transition-state theory on RPBE//r²SCAN+rVV10 gives the reaction AsH3(g) → AsH2* + H* (dissociative adsorption) at the two atoms of one dimer (bare Ge and bare Ge) on clean Si(001)-2×1 (2.36 nm² cell) (remark: r2SCAN+rVV10 missed its lab check on barriers; the adsorbed state is at another site) a log10(k/s⁻¹) from the adsorbed state at 400 °C of 6.9, a log10(k/s⁻¹) from the adsorbed state at 600 °C of 8.2 and a log10(k/s⁻¹) from the adsorbed state at 800 °C of 9.0.

transition-state theory on HSE06-D3(BJ)//r²SCAN+rVV10 with a CCSD(T) cluster correction gives the reaction Si-H* + AlMe2(OiPr) → Si-AlMe(OiPr)* + CH4 (ligand exchange on a hydrogen-ended surface) on Si(111) with a monolayer of hydrogen (one H bound to each top Si) (in-plane supercell area of 1.15 nm²) (remark: not checked against measurements) a log10(k/s⁻¹) from the adsorbed state at 100 °C of -7.9, a log10(k/s⁻¹) from the adsorbed state at 200 °C of -3.8, a log10(k/s⁻¹) from the adsorbed state at 300 °C of -1.1 and a log10(k/s⁻¹) from the adsorbed state at 400 °C of 0.7.

transition-state theory on HSE06-D3(BJ)//r²SCAN+rVV10 predicts that the etch step (*O)2SiF2 + HF(g) + HF(g) → (*O)SiF3 + *OH + HF(g) (HF breaking the Si-O back bond, with a second HF as the proton's relay; once the site has reacted with 1 HF) on amorphous SiO2 with 1.4 free OH per nm² (at the Si that starts bonded to F at 1.58, F at 1.58, O at 1.59 and O at 1.60 Å, whose 1.60 Å bond breaks, 1.45 nm² cell) (remark: r2SCAN+rVV10 missed its lab check on barriers; a lower adsorbed state, with the proton already passed, may exist; one patch of a glass that a learned potential made; one site of one small amorphous model; the surface is metastable, as it has a lower form) has a log10(k/s⁻¹) for barrier crossing from the adsorbed state at 25 °C of 1.4, a log10(k/s⁻¹) for barrier crossing from the adsorbed state at 250 °C of 5.7 and a log10(k/s⁻¹) for barrier crossing from the adsorbed state at 600 °C of 8.0.

transition-state theory on HSE06-D3(BJ)//r²SCAN+rVV10 predicts that the etch step *Ga + *OH + HF(g) + H2O(g) → *Ga-F + H2O(g) + H2O(g) (HF turning OH into H2O, with H2O as the proton's relay) on (OH + H)/GaN(10-10) (1 OH per top Ga site, 1 H per top N site) (simulation cell of 0.99 nm²) (remark: not checked against measurements; the products lie above the transition state) has a log10(k/s⁻¹) for barrier crossing from the adsorbed state at 25 °C of 8.0, a log10(k/s⁻¹) for barrier crossing from the adsorbed state at 250 °C of 9.8 and a log10(k/s⁻¹) for barrier crossing from the adsorbed state at 600 °C of 10.7.